First-principles data

crystal, system, functional, remark, surface stress along the cell's 7.14 Å edge (positive if tensile) [N/m], surface stress perpendicular to the cell's 7.14 Å edge (positive if tensile) [N/m], magnitude of the shear surface stress along the cell's 7.14 Å edge [N/m]
isolated slab with 3 metal-atom layers built from bulk ferroelectric Pca21 Hf0.5Zr0.5O2 in the (111) orientation, "polar c axis, alternating Hf/Zr planes, (1×2) surface cell, 1 O²⁻ added to the positive face and as many removed from the negative face per 91 Å²", r2SCAN+rVV10, not checked against measurements, 4.10, 3.52, 0.70